Simulation summary

GGA-PBEsol gives a Hf-for-Sc substitution in ScNi2 in Fd-3m (1 of 8 replaced) (remark: doubtful: the average over energy may be far from the value at the Fermi level itself, and can even change the other way) a density of states within about 0.4 eV of the Fermi energy of 0.777 states/eV per atom.
r2SCAN+D3(BJ)-ATM+SOC gives a Cd-for-Ca substitution in SrCaRh2Ge2 in P4mm (1 of 4 replaced) a substitution energy of 1.20 eV.
BEEF-vdW predicts that PtPd8 (0 0 1) in I4/mmm (film thickness 7.8 Å) (remark: doubtful: it includes the strain energy of another functional's geometry) has a surface energy γ of 1.50 J/m^2.
r2SCAN+SOC predicts that the (100) surface of Rb2GeBr2I2 in I4/mmm (13.6 Å film) (remark: doubtful: it includes the strain energy of another functional's geometry) has a surface energy γ of 0.17 J/m^2.
r2SCAN meta-GGA gives Ta substituting for Ti in Ti2In3 in P4/m (1 in 12) a length of lattice vector a of 6.756 Å, a unit-cell edge length c of 4.324 Å, an avg. dopant–NN distance (12 neighbors) of 3.030 Å and a volumetric strain based on volume per atom of -0.005 %.
HSE06 hybrid DFT gives Ba substituting for Cs (3-fold site) in Cs4In2S5 in P-1 (1 in 16) a theoretical maximum gap around the Fermi energy of 3.188 eV and a theoretical highest occupied to lowest unoccupied eigenvalue gap of 0.000 eV.
r2SCAN meta-GGA gives Ce2Si7 (1 1 0) in Cmmm (film thickness 17.1 Å) a mean distance to the closest neighbouring atom of 2.610 Å, a vertical distance between the film's topmost and bottommost nuclei of 16.46 Å and a minimum interatomic distance of 2.394 Å.
r2SCAN meta-GGA gives a P-for-Se substitution in MgPb2S2Se in I4/mmm (1 of 5 replaced) a length of lattice vector a of 4.130 Å, a unit-cell edge length c of 17.38 Å, an avg. dopant–NN distance (6 neighbors) of 2.723 Å and a volumetric strain based on volume per atom of -0.905 %.
GGA-PBEsol gives Ca2AgGaN in P2_1/m a bulk modulus B0 of 58 GPa.
DFT-LDA gives a Ni-for-Cu substitution (next to 12 Cu) in AgCu4 in I4/mmm (1 of 20 replaced) (remark: doubtful: it includes the strain energy of another functional's geometry) a substitution energy of -0.03 eV.
GGA-PBEsol predicts that a P-for-S substitution (site 1 of 7) in In8SeS7 in Pm (1 of 14 replaced) (remark: doubtful: it relaxed to a cell whose proportions differ from the given one's by over 8%) has a substitution energy of 1.91 eV.
GGA-PBEsol predicts that Zr2V2CuAg3Ga8 in Fmm2 has a density of states within about 0.4 eV of the Fermi energy of 0.640 states/eV per atom, a spin polarization near EF of 5.49 %, a maximum local spin moment of 0.442 μB and an E_mix (ref. ZrVCu2Ga4 and ZrVAg2Ga4, both P4mm) of 13.43 meV/atom.
Experiment gives undoped Fe2O3 (α, R-3c) a band gap of 2.2 eV (pure). r2SCANh gives a Ni-for-Fe substitution in Rh2O3(II)-type Fe2O3 (1 of 16 replaced) (remark: doubtful: the run may have ended in a false, metastable or unconverged electronic or spin state) a theoretical maximum gap around the Fermi energy of 1.198 eV, a theoretical highest occupied to lowest unoccupied eigenvalue gap of 1.198 eV, a net spin magnetisation per cell of 52 μB and a maximum local spin moment of 4.105 μB.
GGA-PBEsol predicts that TiRu3Al2 in Cmmm has a Debye temperature derived from elastic moduli of 499.2 K.
DFT-LDA gives a neutral Hf vacancy (next to 3 P) in Hf4Bi2AsP in P-3m1 (32-atom supercell, referenced to the pure elements) (remark: doubtful: it includes the strain energy of another functional's geometry) a formation energy E_f of 3.02 eV.
r2SCAN+rVV10+SOC predicts that an In-for-Ga substitution in La6AuGa in C2/m (1 of 4 replaced) (remark: doubtful: it includes the strain energy of another functional's geometry) has a substitution energy of 0.27 eV.